Calculated properties

rhombohedral BiSc3O6 [R-3, no. 148] by r²SCAN → calculated E_gap 3.3 eV
hexagonal ordered TaRhGa0.5Al0.5 [P-6m2, no. 187] by optB88-vdW (remark: doubtful: it includes the strain energy of another functional's geometry) → E_f -0.5 eV atom⁻¹
cubic ordered Cd0.25Hg0.75S [P-43m, no. 215], in the MgHg3S4 lattice by r²SCAN (remark: doubtful: the gap is so narrow that the bands may be inverted) → effective mass of electrons 0.03 m_0
hexagonal LaGa2 [P6/mmm, no. 191], biaxial ε_∥ = -3.6%, (11-20) plane by GGA-PBEsol → calculated E_gap 0.0 eV; vs measured: unstrained LaGa2 (P6/mmm): band gap = 0 eV (a metal, no gap)
Sc4RuAg3 [P4/mmm] by r²SCAN → C33 119.8 GPa, C44 44.18 GPa, ν_H 0.330, longitudinal sound velocity v_l (polycrystalline) 4.774 km s⁻¹, transverse sound velocity v_t of the polycrystalline aggregate 2.403 km s⁻¹, θ_D from the mean sound velocity 300.5 K
trigonal Pb3TaSn2O9 [P-3m1, no. 164] by vdW-DF → calculated E_gap 0.0 eV
Pb3In2O5Se [P4/mmm] by GGA-PBEsol → lowest optical phonon frequency at Γ (imaginary shown as negative) -155.7 1/cm
La4Al2O [I4/mmm], on the lattice of La4In2O by MACE-MPA-0 (machine-learned potential) → bulk modulus B_0 43 GPa
tetragonal Zr2CoNiBi2 [P-4m2, no. 115] by vdW-DF3-opt2 → calculated E_gap 0.0 eV
orthorhombic Sc2S2Te [Immm, no. 71] by rev-vdW-DF2 → atomic volume 25 Å3/atom
Hf2ZrNbS8 [P3m1], +1.6% uniaxial strain along [1-100] by rev-vdW-DF2 → near-Fermi-level density of states (DOS, window half-width ≈ 0.4 eV) 0.242 states/eV per atom, elastic strain energy 2.200 meV per atom, applied uniaxial stress (σ > 0 for tension) 2.116 GPa
rhombohedral Ga2AlB2As5 [R3m, no. 160], R3m ordering, 20% unlike pairs by HSE → length of lattice vector a 3.753 Å, c-axis length 46.75 Å, ρ 4.915 g/cc, average distance from each atom to its closest neighbor 2.237 Å
HfTa2VC3 [R3m], +1% biaxial strain in the (0001) plane by MACE-MPA-0 (machine-learned potential) → elastic strain energy 3.958 meV per atom, avg. in-plane stress (+ = tension) 5.167 GPa
HfCoC2 [P4/nmm] by revTPSS (remark: doubtful: it includes the strain energy of another functional's geometry) → E_f -0.4 eV atom⁻¹
tetragonal AgAlTiSe4 [I-4, no. 82], in the AgAlSnSe4 lattice by SCAN+rVV10 → hole effective mass (harmonic mean over directions) 1.167 m_0
chalcopyrite CdGeP2 [I-42d, no. 122] by DFT-LDA → median optical transition energy 3.410 eV
rhombohedral Na2ZnMnCl6 [R3, no. 146] by GGA-PBEsol → ρ 2.913 g/cc, average distance from each atom to its closest neighbor 2.497 Å, length of lattice vector a 6.631 Å, c-axis length 17.02 Å, avg. NN distance at the Zn site (6 neighbors) 2.467 Å
monoclinic ordered CaGe2Se1.5S1.5 [P2/m, no. 10] by GGA-PBEsol → effective mass of electrons 0.20 m_0
monoclinic Pb2Cd2BeSe5 [Cm, no. 8] by HSE → atomic volume 29 Å3/atom
CuCl2, sheet, +1.2% uniaxial strain in its plane, at right angles to a shortest lattice vector by r²SCAN → in-plane lateral strain -0.090 %
orthorhombic GeSiC [Ima2, no. 46] by PET-OMAD-S (machine-learned potential) → atomic volume 14 Å3/atom
orthorhombic CrCo4Ga3 [Pmmm, no. 47] by PBEsol+DMFT → largest long-lived d-shell local moment in the paramagnetic state 2.784 Bohr magnetons, largest unscreened (instantaneous) d-shell local moment 3.215 Bohr magnetons
orthorhombic C2N2S2Se [Pnma, no. 62] by DFT-LDA → effective mass of electrons 0.70 m_0
Li2MgBr4 [Cmmm], -0.8% uniaxial strain along [010] by r²SCAN → atomic volume 23 Å3/atom
orthorhombic ordered V2NbMo0.5W0.5S8 [Amm2, no. 38] by r2SCAN+rVV10 → atomic volume 18 Å3/atom
rhombohedral KRhSe2 [R-3m, no. 166], uniaxially strained by +1% along [0001] by r²SCAN → atomic volume 23 Å3/atom
UFeGa [P-62m], +2.4% uniaxial strain along [0001] by MACE-MPA-0 (machine-learned potential) → elastic strain energy 3.350 meV per atom, applied uniaxial stress (σ > 0 for tension) 2.768 GPa
rhombohedral In2Ga5N7 [R3m, no. 160] by DFT-LDA → hole effective mass (harmonic mean over directions) 0.323 m_0
Y3HfO [Pm-3m] by GGA-PBEsol → bulk modulus B_0 84 GPa
cubic perovskite TlNiF3 [Pm-3m] by r2SCAN0 → magnetization M 0.0 Bohr magnetons per atom; vs measured: TlNiF3 (6H, P63/mmc): saturation moment per atom = 0.084 μB (77 K)
monoclinic BaTa2O6 [C2/m, no. 12] by MACE-MPA-0 (machine-learned potential) → lowest optical phonon frequency at Γ (imaginary shown as negative) 76.12 1/cm
In3PAs2 [I-4m2] by GFN1-xTB (tight binding) → bulk modulus B_0 57 GPa